Computed values

Calculations on a neutral Zr vacancy (site 3 of 3) in Zr5TiZn6 (space group Cmmm) (36-atom cell, from the pure elements) with BEEF-vdW (remark: doubtful: it includes the strain energy of another functional's geometry) yield an energy of formation of 1.67 eV.
Calculations on the (101) Sc3Cu2Al surface (space group P4/mmm) (9.2 Å thick film) with r2SCAN meta-GGA yield an E_surf of 1.74 J/m^2.
Calculations on Be12Nb17V (space group P4/m) with HISS yield a mean density of states in a window of roughly ±0.4 eV centred on E_F of 0.737 states/eV per atom.
With TASK, we obtain for a (001) film of Sr2PdIn2 (about 11 Å thick (on the ordered crystal's own axes), with Al for the outermost In) a mean density of states in a window of roughly ±0.2 eV centred on E_F of 0.586 states/eV per atom.
Calculations on IrBiS (space group Pca21) with SevenNet-l3i5+D3(BJ) (machine-learned potential) yield an atomic volume of 19.3 Å^3/atom.
Calculations on MgZnCdSe2Te (space group Cmc2_1) with r2SCAN meta-GGA yield an atomic volume of 27.8 Å^3/atom.
Calculations on a Cu_Ag center (site 2 of 3) in Ni2AgIn (space group P-6m2) (site fraction 1/9) with GGA-PBEsol yield a substitution energy of 0.19 eV.
With r2SCAN meta-GGA, we obtain for the (100) SrSnS2 surface (space group P2_1/m) (12.6 Å thick film) an E_surf of 0.40 J/m^2.